Simulation summary

When the (001) surface of NiFe (Pmma) (4.3 Å film) is calculated with PBEsol, the net moment is 1.8 μB/atom.
We ran vdW-DF-cx on a two-dimensional crystal of O1-CoO2 (P-3m1) (1-layer) and found that its net moment is 0.3 μB/atom.
When the (11-20) facet of HgMnSSe (P3m1) (slab thickness = 6.2 Å) is calculated with PBEsol, the net moment is 1.2 μB/atom.
When the (110) facet of rocksalt CrN (slab thickness = 4.3 Å) is calculated with PBE (remark: not the ground state; doubtful), the net moment is 1.1 μB/atom.
We ran optB86b-vdW on the (11-20) facet of CuNi (P-6m2) (slab thickness = 8.6 Å) and found that its net moment is 0.1 μB/atom.
When MnAs2O6 (P-31m) is calculated with PBEsol, the net moment is 0.6 μB/atom.
When the (001) facet of gamma-FeLiO2 (slab thickness = 4.2 Å) is calculated with PBE (remark: not the ground state), the net moment is 1.1 μB/atom.
When a (100)-oriented film of NiCo4Fe2 (thickness: approx. 10 Å, indexing: ordered cell) is calculated with PBE, the net moment is 1.8 μB/atom.
When the (110) facet of NiPd2Co (Pmm2) (slab thickness = 8.5 Å) is calculated with WC, the net moment is 0.8 μB/atom.
We ran WC on the (100) facet of CrTiO4 (Pmn21) (slab thickness = 8.7 Å) and found that its net moment is 0.3 μB/atom.
When a sheet of CaNiPI (R3m) (3 layers) is calculated with PBE+D3(BJ), the net moment is 0.1 μB/atom.
We ran LDA on the (110) surface of Mn2CdSi (P4/mmm) (7.7 Å film) and found that its net moment is 1.2 μB/atom.